gas-phase dissociative electron attachment e⁻ + HCOOMe → OCH3⁻ + HCO, parent molecule: methyl formate by B2GP-PLYP-D3(BJ)//ωB97X-D3(BJ) (remark: not checked against measurements) → thermodynamic energy threshold E_thr at 0 K 2.69 eV
the gas-phase ion-pair formation e⁻ + CF3Br → CF3⁺ + Br⁻ + e⁻ by ωB97M-V//ωB97X-D3(BJ) (remark: not checked against measurements) → thermodynamic energy threshold E_thr at 0 K 8.66 eV